First-principles data

FePt$_5$ (010) [#65], terminated by 2 Pt, with FePt beneath
functional: DFT (r2SCAN)
outer atoms move out from slab middle (Pt): -0.05 Å

Y$_3$AlC (110) [#221], terminated by a half layer of Y, with YAlC beneath
functional: DFT (r2SCAN)
outer atoms move out from slab middle (Y): -0.47 Å

Cs3MnF7 [P4/mbm], (110) surface, ending in half a plane of Cs2F2 over Cs
functional: r²SCAN+U
outer atoms move out from slab middle (Cs): -0.38 Å
outer atoms move out from slab middle (F): -0.30 Å

Zr2TiAg [P4/mmm], (100) surface, ending in half a plane of TiAg over 2 Zr
functional: DFT (r2SCAN)
outer atoms move out from slab middle (Ti): -0.21 Å
outer atoms move out from slab middle (Ag): -0.15 Å

orthorhombic dicalcium germanide (101), CaGe-terminated, with Ca beneath
functional: DFT (r2SCAN)
outer atoms move out from slab middle (Ca): 0.14 Å
outer atoms move out from slab middle (Ge): -0.25 Å

SnGeTe$_2$ (100) [#62], terminated by a half layer of Te, with Ge, Sn, a half layer of Te, 2 Te, Sn, Ge, Ge, Sn, 2 Te and 2 Te beneath
functional: r²SCAN+rVV10
outer atoms move out from slab middle (Te): -0.10 Å

Sb$_2$AsS$_2$ (100) [#12], Sb-terminated, with S and AsS beneath
functional: r²SCAN+rVV10
outer atoms move out from slab middle (Sb): -0.47 Å

SrIrGe$_3$ (100) [#107], SrIrGe$_3$-terminated, with SrIrGe$_3$ beneath
functional: DFT (r2SCAN)
outer atoms move out from slab middle (Sr): -0.08 Å
outer atoms move out from slab middle (Ir): -0.18 Å